First-principles data

Crystal	Symmetry	System	Functional	Double refraction for 589 nm light
Na3Cu3SeS2	Cmcm	-	an independent-particle absorption spectrum (r2SCAN+rVV10, shifted to HSE06's gap)	0.517
LiCu4B10C10N10I5	P1	gap: HSE06, wavelength: 589, thickness: 500	an independent-particle absorption spectrum (r2SCAN+rVV10, shifted to HSE06's gap)	0.441